{"compound": "single Nb adatom on a free-standing pristine InSe monolayer", "method": "rev-vdW-DF2 on r2SCAN+rVV10 geometries", "remark": "not checked against measurements; a trap on the path costs more to leave; the highest hop lies on one face, not in the crossing", "penetration barrier through the sheet from the landing site [eV]": 0.07}
{"compound": "one Au atom on free-standing pristine graphene, at 2% biaxial tension", "method": "r2SCAN+rVV10", "remark": "not checked against measurements", "penetration barrier through the sheet from the landing site [eV]": 10.31}
{"compound": "Cr adatom on freestanding pristine h-BN monolayer, biaxially stretched by 6%", "method": "r2SCAN+rVV10", "remark": "not checked against measurements; assumes that the spin changes freely", "penetration barrier through the sheet from the landing site [eV]": 4.04}
{"compound": "individual Ni atom on a free-standing graphene membrane with one C vacancy, its 3 undercoordinated neighbours replaced by N", "method": "rev-vdW-DF2 on r2SCAN+rVV10 geometries", "remark": "not checked against measurements; leaving the opening costs more", "penetration barrier through the sheet from the landing site [eV]": 0.99}
{"compound": "one Ag atom on free-standing pristine monolayer 1H-MoS2, at 6% biaxial tension", "method": "r2SCAN+rVV10", "remark": "not checked against measurements", "penetration barrier through the sheet from the landing site [eV]": 2.46}
{"compound": "one Ti atom on free-standing monolayer 1H-MoS2 with two S vacancies, one in each face and as close as they can be, at 4% biaxial tension", "method": "r2SCAN+rVV10", "remark": "not checked against measurements; leaving the opening costs more", "penetration barrier through the sheet from the landing site [eV]": 1.94}
{"compound": "one rhenium atom on an unsupported, defect-free monolayer of 1H-NbS2", "method": "r2SCAN+rVV10 on rev-vdW-DF2 geometries", "remark": "not checked against measurements; noisy, as this method makes the sheet falsely magnetic", "penetration barrier through the sheet from the landing site [eV]": 2.78}
{"compound": "one Bi atom on free-standing monolayer 1H-WSe2 with one Se vacancy in the upper face", "method": "r2SCAN+rVV10", "remark": "not checked against measurements", "through-sheet diffusion barrier from above, starting at the landing site [eV]": 7.69, "penetration barrier from below, relative to the landing site [eV]": 5.12}
{"compound": "one Ca atom on free-standing monolayer h-BN with a six-atom hole (one ring) whose 6 rim atoms each carry one H", "method": "RPBE on r2SCAN+rVV10 geometries", "remark": "not checked against measurements", "penetration barrier through the sheet from the landing site [eV]": 1.47}
{"compound": "single Ta atom on suspended single-layer 1H-MoSe2 with one V_Se in the top face", "method": "RPBE on r2SCAN+rVV10 geometries", "remark": "not checked against measurements; the path crosses beside the opening; from below, a trap on the path costs more to leave; assumes that the spin changes freely", "through-sheet diffusion barrier from above, starting at the landing site [eV]": 4.09, "penetration barrier from below, relative to the landing site [eV]": 0.02}
{"compound": "one O atom on free-standing monolayer h-BN with a single N vacancy", "system": "the relaxed defect's two sides differ, and one is called the upper", "method": "RPBE-D3(0) on r2SCAN+rVV10 geometries", "remark": "r2SCAN+rVV10 missed the one such barrier measured; only between two bound sites, not for getting free; leaving the opening costs more; partly strain, at r2SCAN+rVV10's lattice constant", "barrier to pass through the sheet from where it lands (from above) [eV]": 0.22, "barrier to pass through the sheet from where it lands (from below) [eV]": 0.22}
{"compound": "Ta (single atom) / free-standing pristine 1L 1T-ZrS2", "method": "RPBE on r2SCAN+rVV10 geometries", "remark": "not checked against measurements", "penetration barrier through the sheet from the landing site [eV]": 1.67}
{"compound": "one Ag adatom on unsupported graphene with a divacancy whose 4 edge carbons are replaced in alternation by N and O", "method": "HSE06+rVV10 on r2SCAN+rVV10 geometries", "remark": "not checked against measurements", "penetration barrier through the sheet from the landing site [eV]": 1.40}
{"compound": "one nickel atom on an unsupported, defect-free monolayer of 1H-TaS2", "method": "rev-vdW-DF2", "remark": "not checked against measurements; assumes that the spin changes freely", "penetration barrier through the sheet from the landing site [eV]": 2.66}
{"compound": "one Ir atom on free-standing monolayer 1H-WSe2 with two neighbouring Se vacancies in the upper face", "method": "r2SCAN+rVV10", "remark": "not checked against measurements; from below, a trap on the path costs more to leave", "through-sheet diffusion barrier from above, starting at the landing site [eV]": 3.65, "penetration barrier from below, relative to the landing site [eV]": 0.10}
{"compound": "one In atom on free-standing pristine monolayer 1H-TaS2", "method": "rev-vdW-DF2", "remark": "not checked against measurements", "penetration barrier through the sheet from the landing site [eV]": 5.58}